Formula & Case & Theory & ²⁷Al quadrupolar coupling constant [MHz] & Integrated spin magnetization in the atom's Voronoi volume [electrons] \\
\hline
AlN (aluminum nitride) & Co on the Al site, charge +1, spin 5/2, about C3v symmetry, nucleus: Al with 4 N at 1.88 to 1.92 Å, 3.1 Å from the atom with the most spin, mean of 3 alike & r2SCAN on HSE06 geometries & 4.07 & 0.012 \\